First-principles data

Task: estimate the the study of adsorption in HSE06+D4 (starting from r2SCAN's structures) result for the (101) surface of monoclinic C2 La2 Se1 (C2/c) (slab: large).
Answer: adsorption energy of Cl by HSE06+D4 -2.35 eV